DFT results

HISS predicts that the (11-20) beta-diniobium carbide surface (thickness t = 10.8 Å) has a work function Φ of 3.2 eV.
HSE03 predicts that the (110) surface of Fe5PtPd3Ni (P4mm) (3.7 Å film) has a N(E) within ~0.2 eV of EF of 0.371 states/eV per atom, a spin polarization ratio near the Fermi energy of -42.90 % and a max. atomic spin moment ms of 3.601 μB.
DFT (PBEsol) gives the (11-20) NiPt3 surface (R-3m) (thickness t = 6.8 Å) a work function Φ of 5.1 eV.
HSE06 hybrid DFT predicts that Al substituting for As in Ti2CAs (P63/mmc) (5.56% Al) has a N(E) within ~0.4 eV of EF of 0.420 states/eV per atom.